Calculated properties

## LaO(NO3) (Pcca), holes
HSE06+SOC results
Seebeck coefficient at 300 K (doping 1e+18 per cm³): 783 μV/K
Seebeck coefficient at 300 K (doping 1e+19 per cm³): 585 μV/K
Seebeck coefficient at 300 K (doping 1e+20 per cm³): 386 μV/K
Seebeck coefficient at 300 K (doping 1e+21 per cm³): 188 μV/K

## barium zinc niobate (P-3m1, no. 164), p-type carriers
HSE06+SOC results
Seebeck coefficient at 300 K (doping 1e+18 per cm³): 724 μV/K
Seebeck coefficient at 300 K (doping 1e+19 per cm³): 526 μV/K
Seebeck coefficient at 300 K (doping 1e+20 per cm³): 332 μV/K
Seebeck coefficient at 300 K (doping 1e+21 per cm³): 153 μV/K

## Bi4GeTe6S (P-3m1, no. 164), p-type carriers
HSE06+SOC results
Seebeck coefficient at 300 K (doping 1e+21 per cm³): 6 μV/K

## Ba2SnTe2S2 (P2_1/m, no. 11), p-type carriers
HSE06+SOC results
Seebeck coefficient at 300 K (doping 1e+21 per cm³): 20 μV/K